Calculated properties

DFT (LDA) run on Cd4 Hg1 S6 Zn1 (space group P3m1, No. 156) finished: orientationally averaged effective hole mass (harmonic average) = 0.315 m0
TASK run on Pb4 S1 Se2 Te1 (space group C2/m, No. 12) (remark: doubtful) finished: orientationally averaged effective hole mass (harmonic average) = 0.172 m0
N12 run on SrAg2Se2 (space group I4/mmm) (remark: doubtful) finished: orientationally averaged effective hole mass (harmonic average) = 0.772 m0
r2SCAN+D3(BJ) run on Br2 Mg2 Se1 (space group P-3m1, No. 164) finished: orientationally averaged effective hole mass (harmonic average) = 0.559 m0
r2SCAN+D3(BJ) run on Ga3 In1 Sb4 Se4 (space group Cm, No. 8) finished: orientationally averaged effective hole mass (harmonic average) = 0.671 m0, highest Gamma-point phonon wavenumber of the calculated cell = 258.6 cm-1, energy of mixing ΔE_mix (reference states: InSbSe and GaSbSe, both in space group Pm) = 6.454 meV per atom
DFT-PBEsol run on Cd3InGa2P3Se3 (space group Cm) finished: orientationally averaged effective hole mass (harmonic average) = 0.141 m0, G_VRH = 27.53 GPa, Hill Young's modulus E_H = 72.09 GPa, highest Gamma-point phonon wavenumber of the calculated cell = 344.9 cm-1, energy of mixing ΔE_mix (reference states: CdInPSe and CdGaPSe, both in space group R3m) = -2.714 meV per atom, VRH Poisson's ratio = 0.309
TASK run on Be1 Cd4 S5 (space group I-4m2, No. 119) finished: orientationally averaged effective hole mass (harmonic average) = 0.486 m0
DFT-r2SCAN run on Al1 As2 In3 Sb2 (space group Pmm2, No. 25) (remark: doubtful: the gap is so narrow that the bands may be inverted) finished: orientationally averaged effective hole mass (harmonic average) = 0.061 m0
rev-vdW-DF2 run on Cu2 La1 O4 Y1 (space group P-6m2, No. 187), (2,2) superlattice (remark: doubtful) finished: orientationally averaged effective hole mass (harmonic average) = 2.515 m0
optB88-vdW run on F3 I1 Pd1 Rb2 (space group Amm2, No. 38) (remark: doubtful) finished: orientationally averaged effective hole mass (harmonic average) = 0.915 m0
r2SCAN+D3(BJ)-ATM run on Al2 Ca1 S4 (space group Cccm, No. 66) (remark: doubtful) finished: orientationally averaged effective hole mass (harmonic average) = 0.783 m0
DFT-PBEsol run on Mg3ZnS3Te (space group Pm) finished: orientationally averaged effective hole mass (harmonic average) = 0.378 m0, G_VRH = 17.62 GPa, Hill Young's modulus E_H = 47.69 GPa, VRH Poisson's ratio = 0.353, aggregate compressional wave velocity V_P = 4.971 km s⁻¹
DFT-r2SCAN run on Ag2 Be1 Br4 (space group I-42m, No. 121) finished: orientationally averaged effective hole mass (harmonic average) = 0.991 m0, highest Gamma-point phonon wavenumber of the calculated cell = 470.1 cm-1
DFT-r2SCAN run on Ga1 In2 N6 Sc3 (space group P2/m, No. 10) finished: orientationally averaged effective hole mass (harmonic average) = 0.539 m0, G_VRH = 129.5 GPa, Hill Young's modulus E_H = 320.0 GPa, VRH Poisson's ratio = 0.235, aggregate compressional wave velocity V_P = 7.775 km s⁻¹
DFT-r2SCAN run on Cd1 Pb1 S1 Se1 (space group P3m1, No. 156) finished: orientationally averaged effective hole mass (harmonic average) = 0.809 m0
r2SCAN+rVV10 run on Fe2 I1 K1 O6 (space group R3, No. 146) (remark: doubtful) finished: orientationally averaged effective hole mass (harmonic average) = 2.652 m0